Computed values

NbNi2Ga [P4/mmm, #123] by LDA (VWN) -> density of states N(E) averaged over approximately E_F ± 0.2 eV 0.680 states/eV per atom, average v_F 4.589 10⁵ m/s
NbPd2 [Immm, #71] by optB88-vdW -> density of states N(E) averaged over approximately E_F ± 0.2 eV 0.644 states/eV per atom, average v_F 5.268 10⁵ m/s
MgLa2YN [P4/mmm, #123] by r2SCAN-L -> density of states N(E) averaged over approximately E_F ± 0.2 eV 1.197 states/eV per atom
Cd2B [P-3m1] by GGA-PBEsol -> density of states N(E) averaged over approximately E_F ± 0.2 eV 0.318 states/eV per atom
L11 PtCu, biaxial ε_∥ = +3%, (11-20) plane by SCAN -> density of states N(E) averaged over approximately E_F ± 0.2 eV 0.422 states/eV per atom, average v_F 7.687 10⁵ m/s
SrAuSb [P-6m2, #187], uniaxial strain ∥ [11-20]: +1.6% by PBEsol+D3(BJ) -> density of states N(E) averaged over approximately E_F ± 0.2 eV 0.182 states/eV per atom
TaCuAl2 [P4/mmm, #123] by HSE -> density of states N(E) averaged over approximately E_F ± 0.2 eV 0.187 states/eV per atom, average v_F 8.502 10⁵ m/s
HfTiN2 [I41/amd] by SOGGA -> density of states N(E) averaged over approximately E_F ± 0.2 eV 0.366 states/eV per atom
ordered Hf0.5Ti0.5CoW [Imm2, #44] by optB86b-vdW -> density of states N(E) averaged over approximately E_F ± 0.2 eV 1.260 states/eV per atom
NbNi8 [I4/mmm, #139] by GGA-PBEsol -> density of states N(E) averaged over approximately E_F ± 0.2 eV 1.289 states/eV per atom, near-E_F spin polarization -21.92 %, Voigt–Reuss–Hill shear modulus 93.89 GPa, Hill Young's modulus E_H 248.1 GPa, elastic stiffness coefficient c11 386.7 GPa, elastic stiffness coefficient c12 112.9 GPa
Ba2Sb [I4/mmm, #139], uniaxial strain ∥ [110]: -1.5% by GGA-PBEsol (remark: doubtful) -> density of states N(E) averaged over approximately E_F ± 0.2 eV 0.697 states/eV per atom
SrCaAu2Zn [Imm2, #44], uniaxial strain ∥ [001]: -1% by HSE -> density of states N(E) averaged over approximately E_F ± 0.2 eV 0.376 states/eV per atom, strain-induced change in total energy 0.565 meV per atom, tension-positive uniaxial stress -0.644 GPa